AuTeI3 (P1); r2SCAN+rVV10; volume: 38.5 Å3/atom